Simulation summary

Within r2SCAN+rVV10, the band of the rock of CH3 bonded to Al (mixed with the motion of the slab's own bonds; 3 modes per cell) at the reacting site after the step O-SiMe3* + AlMe3 → O-AlMe2* + SiMe4 (earlier: SiMe3(NMe2) binds at O-H and loses NMe2 as HNMe2) on Q³ α-cristobalite SiO2(101) surface (4.9 SiOH nm⁻²) (computational cell 1.6 nm² in area) (remark: such values missed their lab check in r2SCAN+rVV10; the product may have lower forms; less sure, as it couples to atoms that were held) is found to have a lowest harmonic frequency in the band of 587 cm^-1, a ν̃_harm of the band's highest-wavenumber component of 631 cm^-1, a harmonic wavenumber for polarization perpendicular to the surface of 610 cm^-1 and a harmonic frequency for in-plane polarization of 619 cm^-1.